Simulation summary

| compound | case | functional | remark | upper temperature limit of the ALD window (scanned from 50 to 400 °C) [°C] |
|---|---|---|---|---|
| thermal ALD of Rh on Rh(100) from Rh(C2H4)2(acac), then H2 | doses: 10 Pa for 2 s then 100 Pa for 10 s, with 5 s purges, acac: acetylacetonate | a mean-field microkinetic model on r²SCAN+rVV10//rev-vdW-DF2 (worse than guessing on published processes) | this model missed its lab check; the model has no sink for the precursor's carbon, so any that stays limits growth; no sign that the precursor is stable | 400 |
| Ru(acac)3/purge/O<sub>2</sub>/purge/H<sub>2</sub>/purge recipe for thermal ALD of Ru on Ru(10-11) | doses: 10 Pa for 2 s then 100 Pa for 10 s then 100 Pa for 10 s, with 5 s purges, acac: acetylacetonate | a mean-field microkinetic model on optB88-vdW//rev-vdW-DF2 (worse than guessing on published processes) | this model missed its lab check; the precursor already loosens a ligand as it lands; the model has no sink for the precursor's carbon, so any that stays limits growth; no sign that the precursor is stable; saturation is unsure, as dense layers rebuild the surface | 400 |